Computed values

* clean Cu₂O(111) slab, surface Cu atom (bonded to H and O, and to Si of the adsorbate; 0.7 Å below the adsorbate-free surface's top heavy atom) beside reacted trisilylamine (split into H8NSi3 (on Cu and O) and H (on Cu)), coverage 0.81 × 10¹⁴ cm⁻²: HSE06 ΔSCF on r2SCAN+rVV10 geometries (remark: its lab check passed, but had no case like this; another termination may be more stable; the surface is metastable, as it has a lower form; other products may be lower; less sure for a transition metal in a compound) core-level Cu 2p3/2 binding-energy shift (relative to the substrate's own line) 0.70 eV